Computed values

Compound & Symmetry & Case & Method & Remark & Result \\
\hline
electron attachment to an isolated Sn(GeH3)Cl3 molecule with dissociation into neutral SnCl3 and the GeH3⁻ anion & - & - & ωB97M-V//ωB97X-D3(BJ) & not checked against measurements & thermochemical threshold energy at 0 K 0.99 eV \\
third transition state in the aqueous cleavage of the Si-O bond of Si(NHSiH3)(OSiH3)(OH)-OSiH3 (a cluster model of silicon oxynitride) by acid hydrolysis with H3O⁺ & - & 3 further explicit waters, etchant at 1 mol/L, associative path; at this point: H transfer & ωB97M-V/SMD//B3LYP-D4 & - & Si-O Wiberg bond order (bond to the leaving group) 0.46; intrinsic atomic orbital charge on the central Si 1.85 e; intrinsic atomic orbital charge on the leaving O -0.90 e \\
the gas-phase reaction BBr3(PH3) → BBr3 + PH3 & - & - & a collision-limit estimate on PBE0-D3(BJ) & not checked against measurements & log10 of an upper bound on the high-pressure rate constant in s⁻¹ (200 °C) 11.4; log10 of an upper bound on the high-pressure rate constant in s⁻¹ (300 °C) 12.4 \\
calcium difluoride & Fm-3m & fluorine vacancy defect, lowest-energy structure taken separately for each charge & HSE06 hybrid DFT & not checked against measurements & isotropic principal value of the elastic dipole (positive if it expands the crystal) (charge -1, Fermi level at the valence band top) 5.0 eV \\
Mo((CH3)3CN)2(N(CH3)2)2 adsorbed on Mo(110) precovered with 24.0 B per nm² & - & 1.75 nm² surface supercell & r2SCAN+rVV10//rev-vdW-DF2 & the same calculation in rev-vdW-DF2 missed its lab check on clean surfaces; the search may have missed a lower arrangement of the layer; it binds differently on the clean surface & change in adsorption energy from the clean surface (positive if weaker) 1.18 eV \\
amorphous oxide with a metal composition of In:Ga:Zn = 5:1:3 & - & In atom (bonded to 5 O; to 4 O without the defect; 2.91 Å from the defect) at interstitial H (charge +1; as a hydroxyl; nearest metals Zn at 2.6 Å, In at 2.8 Å, Zn at 2.8 Å, In at 2.9 Å and Ga at 3.0 Å) & HSE06 on r2SCAN geometries & such values missed their lab check, which had only other elements; a learned potential made the glass; includes a lasting rearrangement of the glass; the sign means little, as η is near 1 & quadrupole coupling C_Q of ¹¹⁵In 184 MHz \\
amorphous oxide with a metal composition of In:Ga:Zn = 2:1:1 & - & O atom (bonded to 1 In, 2 Ga and 1 Zn at 1.83 to 2.27 Å), melt-quench model no. 3, without defects & r2SCAN with semicore states & such values missed their lab check; a learned potential made the glass; the sign means little, as η is near 1 & quadrupole coupling C_Q of ¹⁷O -3.50 MHz \\
Si–O bond cleavage in Si(OSiH3)F2-OSiH3 (SiO2 cluster model) by HF2⁻ and NH4⁺ in aqueous solution & - & 3 additional explicit water molecules, 1 M preassociated etchant, associative pathway & LC-ωPBE-D3(BJ)/SMD//B3LYP-D4 & this method missed its lab check & Gibbs energy barrier at 25 °C (largest rise from the reactants or any minimum reached first) 36.9 kJ/mol; log10 of the Eyring rate per bond in s⁻¹ (25 °C, 1 mol/L of preassociated etchant) 6.3 \\
monoclinic hafnium dioxide & P2_1/c & hafnium-site molybdenum, charge -2, spin 1, about C1 symmetry, nucleus: O with 3 Hf at 2.08 to 2.23 Å and 1 Mo at 2.29 Å, 2.29 Å from the atom with the most spin & DD-PBE0 on HSE06 geometries & this charge is never the stable one & isotropic ¹⁷O hyperfine coupling a -5.49 MHz; axial ¹⁷O hyperfine coupling b (A∥ = a + 2b) -2.13 MHz; quadrupole coupling eQVzz/h of ¹⁷O -1.51 MHz; net spin on the atom (in its Voronoi cell) 0.024 electrons \\
Hf(NEtMe)4 adsorbed on bare Co(0001) & - & coverage 0.68 per nm², intact & r2SCAN+rVV10 & this method missed its lab check & adsorption energy (negative if bound) -2.55 eV \\
B(SiH3)(g) dissociating to B(g) and SiH3(g) & - & - & CCSD(T)//ωB97X-D3(BJ) & not checked against measurements; a structure keeps a stray imaginary mode & bond dissociation energy at 0 K 2.52 eV \\
α-cristobalite SiO2(101) with 4.9 single silanols per nm² & - & band of the O-H stretch of hydrogen-bonded OH bonded to Si (the higher in wavenumber of 2 such; one mode per cell) at the reacting site before the step O-Hf(C5H5)(NMe2)2* → O-HfH(C5H5)(NMe2)* + MeN=CH2 (earlier: HfCp(NMe2)3 binds at O-H and loses NMe2 as HNMe2), 1.6 nm² cell & rev-vdW-DF2 & not checked against measurements & infrared intensity (per cell, field normal to the surface) 17 km/mol \\
alpha-aluminium oxide & R-3c & pair made of an oxygen vacancy defect and oxygen-site fluorine, charge 0, spin 1/2, about C1 symmetry, nucleus: O with 4 Al at 1.85 to 2.01 Å, 3.06 Å from the atom with the most spin & HSE06 hybrid DFT & - & principal ¹⁷O hyperfine value (smallest in size) -33.1 MHz; principal ¹⁷O hyperfine value (middle in size) -33.2 MHz; principal ¹⁷O hyperfine value (largest in size) -48.7 MHz; core-polarization part of the isotropic ¹⁷O hyperfine coupling 3.60 MHz \\
aqueous conversion of [NbO(C2H3O2)(OH)3(H2O)]⁻ (distorted octahedral, singlet, ligand bound by 1 carboxyl O) to [NbO(C2H3O2)(OH)3]⁻ (octahedral, singlet, ligand bound by 2 carboxyl O) & - & balanced by liquid water; ligand, in any protonation state: acetate & ωB97M-V/SMD//B3LYP-D4 with no outer waters & not checked against measurements & standard Gibbs energy change at 25 °C -5.5 kJ/mol \\
zinc-blende InAs & F-43m & Sn on As's site, charge -1, no free-carrier scattering, 1e20 defects/cm³ & r2SCAN + T-matrix and Boltzmann transport & this method missed its lab check on dopants that give free carriers; the defect's scattering is probably a little low; the host's gap nearly or wholly closes in this functional & reduction of the lattice thermal conductivity at 300 K 30 %; added thermal resistivity at 300 K 18 m K/kW \\
gas-phase dissociative ionization e⁻ + AlH(NEtMe2) → Al(NEtMe2)⁺ + H + 2 e⁻ & - & - & B2GP-PLYP-D3(BJ)//ωB97X-D3(BJ) & not checked against measurements & thermochemical threshold energy at 0 K 7.52 eV \\
dissociative attachment process e + (COF)2 → F⁻ + OCFCO in the gas phase & - & parent molecule: oxalyl fluoride & CCSD(T)//ωB97X-D3(BJ) & not checked against measurements & thermochemical threshold energy at 0 K 1.60 eV \\
the aqueous cleavage of the Si-N bond of Si(NH2)2F-NHSiH3 (a cluster model of silicon nitride) by water (helped by NH3) & - & 3 further explicit waters, etchant at 1 mol/L, an alternative to the lowest path found, associative path & LC-ωPBE-D3(BJ)/SMD//B3LYP-D4 & this method missed its lab check; ωB97M-V's Si-N barriers are far below those from measured etch rates & Gibbs energy barrier at 25 °C (largest rise from the reactants or any minimum reached first) 54.0 kJ/mol \\
the aqueous cleavage of the Si-O bond of SiF2-O in the ring SiF2O(SiH2O)2 (a cluster model of strained SiO2) by water (helped by H3PO4) & - & 3 further explicit waters, etchant at 1 mol/L, associative path & ωB97M-V/C-PCM//B3LYP-D4 & this method missed its lab check; in ωB97M-V/SMD it lies below a neighboring minimum, so is no barrier from that side & Gibbs energy of the second transition state relative to the separated reactants (H transfer, 25 °C) 34.4 kJ/mol; Gibbs energy of the third transition state relative to the separated reactants (Si-O breaks and H transfer, 25 °C) 35.9 kJ/mol \\
intermediate of the gas-phase ligand exchange Ir(acac)(cod) + Si2H6 → IrH(cod) + CH3C(O)CHC(CH3)OSiH2SiH3 & - & singlet, whose only reacting bonds are the old Ir-O and the new Ir-H; acac: acetylacetonate, cod: 1,5-cyclooctadiene & ωB97X-D3(BJ) & - & entropy at 298 K and 1 bar relative to the separated reactants -167.2 J/(mol K); Ir-Si distance (additional bond between the two reactants) 2.34 Å; Ir-Si Mayer bond order (additional bond between the two reactants) 0.89; total Hirshfeld charge on the first reactant's atoms 0.21 e \\
N dangling bond (backed by three Al) with O in place of the N near the interface of Al2O3 on Al0.25Ga0.75N(0001) & - & in the Al0.25Ga0.75N, 1.3 Å away from interface 2 with Al2O3, nitrogen face (000-1) & HSE06 hybrid DFT & one site in one model & net spin moment (charge state +1) 1 μB; length of the O atom's shortest bond, to Al (charge state +1) 1.829 Å; intrinsic atomic orbital (IAO) charge of the O atom (charge state +1) -0.86 e; largest Hirshfeld spin of one atom, on N (charge state +1) 0.72 μB \\
P substituting for W at the coincidence interface of tetragonal WSi2(110) with Si-terminated 3C-SiC(111) & - & area per solute 0.71 nm², supercell with 4:9 surface cells, rotation angle 0.2°, in-plane strains in SiC of -1.7% and -2.5% & r2SCAN meta-GGA & this method missed its lab check; an idealized interface, with no sites tried inside the SiC & Rice-Wang change in the work of separation per solute atom (negative if embrittling) (solute on the WSi2 fracture surface) -1.45 eV; change in the work of separation per area (solute on the WSi2 fracture surface) -0.33 J/m² \\
O2(ads) on clean Al(111) & - & coverage 0.91 per nm², reacted: split into 2 × O (on Al), 1 O-O bond opened & RPBE & - & shortest bond from adsorbate O to surface Al 1.86 Å \\
one Zn atom on free-standing monolayer 1T-SnS2 with one S vacancy in the upper face & - & where it lands from above, in a periodic sheet of 47 atoms & HSE06+rVV10 on r2SCAN+rVV10 geometries & - & highest filled level relative to the vacuum (on the atom's side) -5.92 eV; lowest empty level relative to the vacuum (on the atom's side) -4.78 eV \\